Simulation summary

TiNbNH (space group P3m1)
functional: r2SCAN meta-GGA
total magnetic moment per atom: 0.00 Bohr magnetons per atom